Simulation summary

When HF adsorbed on OH-terminated amorphous InGaZnO4 (6.9 OH nm⁻²) (0.86 intact molecules per nm²) is calculated with r2SCAN+rVV10 (remark: not checked against measurements; one small patch, and a learned potential made the glass; the surface is metastable, as it has a lower form; at best metastable, as a reacted form is lower in r2SCAN+rVV10; a bond of the surface opens), the adsorption energy, negative when adsorption is favourable is -0.97 eV.

When the band of the bend of OH bonded to Si (the highest in wavenumber of 3 such; one mode per cell) at the reacting site before the step O-H* + SiMe3Cl → O-SiMe3* + HCl on amorphous SiO2 surface carrying 4.1 × 10¹⁴ OH/cm² (cell covering 1.5 square nanometres) is calculated with GGA-PBEsol (remark: not checked against measurements; one small patch, and a learned potential made the glass), the infrared intensity I⊥ (per cell, field perpendicular to the surface plane) is 20 km/mol.